Formula, Case, Functional, Remark, Result
"ZnO (wurtzite), Y content 4.17% of cation sites, compensating cation vacancies 2.08% of cation sites", "stress-free, one quasi-random Zn45Y2O48 cell, single domain", r2SCAN+rVV10, -, "clamped-ion piezoelectric stress constant e33 -0.64 C/m²; e33, ionic part 2.05 C/m²; clamped-ion elastic constant C33 307 GPa"
orthorhombic Pca2_1 Hf0.5Zr0.5O2 with Gd and Ti on 6.25% and 3.12% of the cation sites and compensating V_O on 1.56% of the O sites, "stress-free, one quasi-random Zr15Hf14Gd2TiO63 cell, single domain, axis 1 the long one and 3 along the polarization as counted from fluorite", r2SCAN+rVV10, functionals disagree widely, "clamped-ion piezoelectric stress constant e33 0.59 C/m²; e33, ionic part -1.80 C/m²"
polar Pca2₁ phase of HfO2 with 6.25 cat.% Ba and compensating vacancies on 3.12% of O sites, "(001) film at -2% biaxial strain, one quasi-random Hf30Ba2O62 cell, single domain, axis 1 the long one and 3 along the polarization as counted from fluorite", r2SCAN+rVV10, -, "clamped-ion piezoelectric stress constant e33 0.56 C/m²; e33, ionic part -1.50 C/m²; clamped-ion elastic constant C33 433 GPa"